{"formula": "low-density a-SiO2", "case": "reaction Si-O + H2O → Si-OH + H-O of one molecule with one Si-O bond, unreacted molecule beside one Si–O bond (1.63 Å, chosen for a low saddle-point energy), Si under attack 4-fold coordinated by O, leaving O 2-fold by Si at 125° to the bond", "xc": "r²SCAN+rVV10", "remark": "the glass is a bond-switching model", "Bader effective charge of the Si being attacked [e]": 3.26, "atoms-in-molecules (AIM) net charge of the leaving oxygen [e]": -1.63, "q_Bader(O of the molecule) [e]": -1.28, "Bader charge q(H) of the transferred atom [e]": 0.64}
{"formula": "amorphous Si2N2O", "case": "reaction Si-O + H2O → Si-OH + H-O of one molecule with one Si-O bond, at one 1.63 Å bond picked for a low transition state, with the attacked Si bonded to 3 O and 1 N, and the leaving O to 2 Si at an angle of 120° to the bond, before the molecule comes", "xc": "r²SCAN+rVV10", "remark": "a learned potential made the glass", "Bader effective charge of the Si being attacked [e]": 3.19, "atoms-in-molecules (AIM) net charge of the leaving oxygen [e]": -1.62}
{"formula": "porous organosilicate glass (SiCOH) with a CH3:Si ratio of 2:3 (Si27C18O45H54 model)", "case": "reaction Si-CH3 + HF → Si-F + CH4 of one molecule with one Si-CH3 bond, at one 1.84 Å bond picked for a low product, with the attacked Si bonded to 3 O and 1 C, and the leaving C to 3 H and 1 Si at angles of 109°, 111° and 113° to the bond, with the molecule beside it, before it reacts", "xc": "r²SCAN+rVV10", "remark": "the glass is a bond-switching model", "Bader effective charge of the Si being attacked [e]": 3.15, "atoms-in-molecules (AIM) net charge of the leaving carbon [e]": -0.74, "q_Bader(F of the molecule) [e]": -0.81, "Bader charge q(H) of the transferred atom [e]": 0.74}
{"formula": "a-SiCN:H with 39 at.% H (modeled as Si36N22C28H54)", "case": "reaction Si-N + H2 → Si-H + H-N of one molecule with one Si-N bond, at one 1.78 Å bond picked as typical, with the attacked Si bonded to 3 N and 1 C, and the leaving N to 3 Si at angles of 120° and 125° to the bond, at the transition state", "xc": "r²SCAN+rVV10", "remark": "the glass is a bond-switching model; other bonds change too; the highest of 3 saddles; a higher saddle may lie on the way", "Bader effective charge of the Si being attacked [e]": 3.01, "atoms-in-molecules (AIM) net charge of the leaving nitrogen [e]": -2.12, "Bader charge on the attacking H atom of the molecule [e]": -0.54, "Bader charge q(H) of the transferred atom [e]": 0.35}
{"formula": "hydrogenated amorphous silicon, with 10% H (modelled as H12Si108)", "case": "reaction Si-Si + H2O → Si-OH + H-Si of one molecule with one Si-Si bond, at one 2.37 Å bond picked as typical, with the attacked Si bonded to 4 Si, and the leaving Si to 4 Si at angles of 90°, 96° and 116° to the bond, with the molecule beside it, before it reacts", "xc": "r²SCAN+rVV10", "remark": "a learned potential made the glass", "Bader effective charge of the Si being attacked [e]": -0.04, "atoms-in-molecules (AIM) net charge of the leaving silicon [e]": -0.06, "q_Bader(O of the molecule) [e]": -1.30, "Bader charge q(H) of the transferred atom [e]": 0.59}
{"formula": "fluorosilicate glass (SiOF) with 7 atomic percent fluorine (model composition Si36F8O68)", "case": "reaction Si-F + HCl → Si-Cl + HF of one molecule with one Si-F bond, at one 1.58 Å bond picked for a low product, with the attacked Si bonded to 1 F and 3 O, and the leaving F to 1 Si, at the transition state", "xc": "r²SCAN+rVV10", "remark": "the glass is a bond-switching model", "Bader effective charge of the Si being attacked [e]": 3.22, "atoms-in-molecules (AIM) net charge of the leaving fluorine [e]": -0.78, "q_Bader(Cl of the molecule) [e]": -0.59, "Bader charge q(H) of the transferred atom [e]": 0.59}
{"formula": "non-crystalline SiBCN with 8 atom % H (represented by Si28B24N54C8H10)", "case": "reaction Si-C + NH3 → Si-NH2 + H-C of one molecule with one Si-C bond, transition state for one representative 1.88 Å Si–C bond, attacked Si coordinated by 3 N and 1 C, leaving C by 1 B and 3 Si at 77°, 99° and 115° to that bond", "xc": "r²SCAN+rVV10", "remark": "the glass is a bond-switching model; other bonds change too; the highest of 2 saddles; the H passes by way of another atom; a higher saddle may lie on the way; the search may have missed a lower form", "Bader effective charge of the Si being attacked [e]": 3.04, "atoms-in-molecules (AIM) net charge of the leaving carbon [e]": -2.55, "q_Bader(N of the molecule) [e]": -1.48, "Bader charge q(H) of the transferred atom [e]": 0.43}
{"formula": "SiO2 glass with six Si atoms per OH group (represented by Si36O75H6)", "case": "reaction Si-O + HF → Si-F + H-O of one molecule with one Si-O bond, reactant geometry with the molecule by one typical bond, r(Si–O) = 1.62 Å, θ(Si–O–Si) = 131°, CN(attacked Si) = 4 O, CN(leaving O) = 2 Si", "xc": "r²SCAN+rVV10", "remark": "the glass is a bond-switching model", "Bader effective charge of the Si being attacked [e]": 3.27, "atoms-in-molecules (AIM) net charge of the leaving oxygen [e]": -1.62, "q_Bader(F of the molecule) [e]": -0.81, "Bader charge q(H) of the transferred atom [e]": 0.75}